Computed values

H2O adsorbed on a full inhibitor layer of butylphosphonic acid (bound by BuPO3H2 + OH* → PC4H10O3* + H2O; 3.4 per nm²) on amorphous SiO₂ surface bearing 4.1 OH groups per nm² (slab cell with a surface area of 1.45 nm²) was studied in r²SCAN+rVV10 (remark: one patch of a glass that a learned potential made; the slab has a lower form), where its Δμ per cell on adsorption (positive for positive end outward) equals 0.03 e Å, its zero-point vibrational energy correction to E_ads equals 0.08 eV and its entropy change on adsorption (harmonic approximation, 250 °C, 1 bar) equals -146 J/(mol K).